formula, system, functional, remark, dissociation energy at 0 K [eV]
fragmentation pathway [TiCl(NH2)]⁺ → Ti(NH2) + [Cl]⁺ (gas phase), -, ωB97M-V//ωB97X-D3(BJ), not checked against measurements, 10.90
fragmentation pathway [HfCl3(NH3)]⁺ → HfCl2(NH3) + [Cl]⁺ (gas phase), -, ωB97M-V//ωB97X-D3(BJ), not checked against measurements; spin-contaminated, 12.44
dissociation of gas-phase AsHF⁺ into AsH⁺ and F, -, ωB97M-V//ωB97X-D3(BJ), not checked against measurements, 4.49
gas-phase dissociation Ni(CO)2(PMe3)⁺ → Ni(CO)(PMe3)⁺ + CO, -, ωB97M-V//ωB97X-D3(BJ), not checked against measurements; far from the other functionals; the double hybrid and the other functionals disagree, 0.83
gas-phase dissociation Mo(NtBu)2(NMe2)2⁺ → Mo(NtBu)(NMe2)2⁺ + NtBu, -, ωB97M-V//ωB97X-D3(BJ), not checked against measurements, 3.47
gas-phase dissociation Sn(OH)(dmap)⁺ → Sn(dmap) + OH⁺, dmap: 1-dimethylamino-2-propoxo, ωB97M-V//ωB97X-D3(BJ), not checked against measurements, 9.30
gas-phase dissociation HfF4(NHMe2)⁺ (in loosely held pieces) → HfF4 + HNMe2⁺, -, ωB97M-V//ωB97X-D3(BJ), not checked against measurements, 0.39
the gas-phase dissociation SeCl4⁻ → SeCl3⁻ + Cl, -, ωB97M-V//ωB97X-D3(BJ), not checked against measurements, 1.47
the gas-phase dissociation FeO(OH)⁺ → FeO⁺ + OH, -, ωB97M-V//ωB97X-D3(BJ), not checked against measurements; the double hybrid and the other functionals disagree, 2.67
dissociation of gas-phase AlHBr⁺ into AlH⁺ and Br, -, ωB97M-V//ωB97X-D3(BJ), not checked against measurements, 3.76
dissociation of gas-phase InH2Cl⁺ into InH2⁺ and Cl, -, ωB97M-V//ωB97X-D3(BJ), not checked against measurements, 0.65
gas-phase dissociation ZrCpCl2⁻ → ZrCl2⁻ + Cp, -, ωB97M-V//ωB97X-D3(BJ), not checked against measurements; a ground state's spin is unsure, 4.17
gas-phase dissociation ZrCl3(NEt2)⁺ → ZrCl3 + NEt2⁺ (rearranged), -, ωB97M-V//ωB97X-D3(BJ), not checked against measurements, 0.59
the gas-phase dissociation As(vinyl)3⁺ → As(vinyl)2⁺ + C2H3, -, ωB97M-V//ωB97X-D3(BJ), not checked against measurements, 2.34
the gas-phase dissociation Ru(allyl)I(CO)2⁺ → Ru(allyl)I(CO)⁺ + CO, -, ωB97M-V//ωB97X-D3(BJ), not checked against measurements, 1.39
gas-phase dissociation AlCl2(OPh)⁻ → AlCl2 + OPh⁻, -, ωB97M-V//ωB97X-D3(BJ), not checked against measurements, 3.09